crystal, symmetry, case, theory, V/N [Å³ per atom]
WMo3N4, C2/m, -, GGA-PBEsol, 10
TaTiRu2Co2, Imm2, -3% equibiaxial strain in (010), r²SCAN, 13